Calculated properties

Calculations on As4 Cu1 Ir3 La2 in P-4m2 with r2SCAN yield an ε_2^inter(3 eV) of 12 and an ε_2^inter(5 eV) of 9.2.

Calculations on Se2 Sr1 Te1 in Pm with r2SCAN+rVV10 yield an ε_2^inter(0.5 eV) of 11, an ε_2^inter(0.75 eV) of 20, an ε_2^inter(1 eV) of 5.6, an ε_2^inter(1.25 eV) of 2.6, an ε_2^inter(1.5 eV) of 2.3 and an ε_2^inter(2 eV) of 3.9.

With r2SCAN, we obtain for Au1 Cu1 Ge1 in P4/nmm an ε_2^inter(0.5 eV) of 73, an ε_2^inter(0.75 eV) of 28, an ε_2^inter(1 eV) of 18, an ε_2^inter(1.25 eV) of 31, an ε_2^inter(1.5 eV) of 29 and an ε_2^inter(2 eV) of 25.

Calculations on Pd2 S6 Te1 V3 in P-62m with r2SCAN yield an ε_2^inter(3 eV) of 8.6 and an ε_2^inter(5 eV) of 11.

With r2SCAN, we obtain for Ag10 Ba1 Y1 in Pmmm an ε_2^inter(3 eV) of 3.8 and an ε_2^inter(5 eV) of 4.8.

Calculations on hafnium disilicide (HfSi2) in P6222 with r2SCAN yield an ε_2^inter(3 eV) of 21 and an ε_2^inter(5 eV) of 16.

With r2SCAN, we obtain for Al8 La1 Sc3 in P3m1 an ε_2^inter(3 eV) of 18 and an ε_2^inter(5 eV) of 9.0.

Calculations on Ta3CS3 in P21/m with r2SCAN yield an ε_2^inter(3 eV) of 9.2 and an ε_2^inter(5 eV) of 8.0.

With r2SCAN, we obtain for Nb5As3 in Pnma an ε_2^inter(3 eV) of 15 and an ε_2^inter(5 eV) of 11.

Calculations on Hf2TiNiRh2Al3 in Amm2 with r2SCAN yield an ε_2^inter(0.5 eV) of 28, an ε_2^inter(0.75 eV) of 29, an ε_2^inter(1 eV) of 45, an ε_2^inter(1.25 eV) of 41, an ε_2^inter(1.5 eV) of 32 and an ε_2^inter(2 eV) of 24.

Calculations on CaAg7Zn5 in Imm2 with r2SCAN yield an ε_2^inter(0.5 eV) of 113, an ε_2^inter(0.75 eV) of 61, an ε_2^inter(1 eV) of 38, an ε_2^inter(1.25 eV) of 35, an ε_2^inter(1.5 eV) of 24 and an ε_2^inter(2 eV) of 11.

Calculations on Ca2 In1 Ni4 Si3 in P-4m2 with r2SCAN yield an ε_2^inter(3 eV) of 7.7 and an ε_2^inter(5 eV) of 6.6.

Calculations on Al2 Cu5 Zn1 in P4/mmm with r2SCAN yield an ε_2^inter(0.5 eV) of 19, an ε_2^inter(0.75 eV) of 4.4, an ε_2^inter(1 eV) of 1.8, an ε_2^inter(1.25 eV) of 1.0, an ε_2^inter(1.5 eV) of 0.80 and an ε_2^inter(2 eV) of 2.1.

Calculations on Nb3ZnC in Cmcm with r2SCAN yield an ε_2^inter(3 eV) of 15 and an ε_2^inter(5 eV) of 9.5.

Calculations on Ga1 Pd3 Sc1 in Cmcm with r2SCAN yield an ε_2^inter(3 eV) of 11 and an ε_2^inter(5 eV) of 7.8.

Calculations on ordered Hf0.5Ti2.5N2 in C2/m with r2SCAN yield an ε_2^inter(0.5 eV) of 53, an ε_2^inter(0.75 eV) of 39, an ε_2^inter(1 eV) of 34, an ε_2^inter(1.25 eV) of 31, an ε_2^inter(1.5 eV) of 27 and an ε_2^inter(2 eV) of 18.